Simulation summary

gas-phase protolysis Cu(acac)2 + (CH3)2NNH2 → Cu(CH3N(CH3)NH)(acac) + Hacac, Hacac: acetylacetone (enol), acac: acetylacetonate
functional: PW6B95-D3(BJ)//ωB97X-D3(BJ)
remark: the same calculation in ωB97M-V missed its lab check on transition metals' reaction enthalpies
reaction enthalpy at 298 K: 66.1 kJ/mol